Calculated properties

At the DFT-r2SCAN level, Ac3V2N6 in I4/mmm shows a permittivity at 633 nm (ε1) of 9.6 and a permittivity at 633 nm (ε2) of 7.9.
According to DFT-r2SCAN, Y2MgCu3 in P-3m1 has a permittivity at 633 nm (ε1) of -5.5 and a permittivity at 633 nm (ε2) of 9.4.
At the DFT-r2SCAN level, Ca3Au4Ga7 in C2/m shows a permittivity at 633 nm (ε1) of -16 and a permittivity at 633 nm (ε2) of 23.
At the DFT-r2SCAN level, Ta2W3Mo2 in R-3m shows a permittivity at 633 nm (ε1) of -1.9 and a permittivity at 633 nm (ε2) of 26.
According to r2SCAN+rVV10, BaCaRh2Ge2 in P4mm has a permittivity at 633 nm (ε1) of 0.54 and a permittivity at 633 nm (ε2) of 17.
At the r2SCAN+rVV10 level, La4AuTe2Se in P2/m shows a permittivity at 633 nm (ε1) of -0.32 and a permittivity at 633 nm (ε2) of 4.9.
At the DFT-r2SCAN level, PdZn3 in I4/mmm shows a permittivity at 633 nm (ε1) of -7.0 and a permittivity at 633 nm (ε2) of 17.
According to DFT-r2SCAN, Ti2Ta2C3 in C2/m has a permittivity at 633 nm (ε1) of 2.9 and a permittivity at 633 nm (ε2) of 18.
At the DFT-r2SCAN level, ZrAuZn in P-6m2 shows a permittivity at 633 nm (ε1) of -3.9 and a permittivity at 633 nm (ε2) of 22.
At the DFT-r2SCAN level, V2MoRh in P4/mmm shows a permittivity at 633 nm (ε1) of -9.1 and a permittivity at 633 nm (ε2) of 37.
At the DFT-r2SCAN level, BaRh2Ga5 in Immm shows a permittivity at 633 nm (ε1) of -5.8 and a permittivity at 633 nm (ε2) of 15.
At the DFT-r2SCAN level, La3Ge4Si2 in C2/m shows a permittivity at 633 nm (ε1) of -13 and a permittivity at 633 nm (ε2) of 20.
At the DFT-r2SCAN level, Mg3Au4In in P4/mmm shows a permittivity at 633 nm (ε1) of -31 and a permittivity at 633 nm (ε2) of 18.
At the DFT-r2SCAN level, BaPd2In in R-3m shows a permittivity at 633 nm (ε1) of -2.0 and a permittivity at 633 nm (ε2) of 7.3.
According to DFT-r2SCAN, HfTiSi2 in P21/m has a permittivity at 633 nm (ε1) of 1.5 and a permittivity at 633 nm (ε2) of 18.
At the DFT-r2SCAN level, La4Sb3O4 in Amm2 shows a permittivity at 633 nm (ε1) of 8.6 and a permittivity at 633 nm (ε2) of 2.8.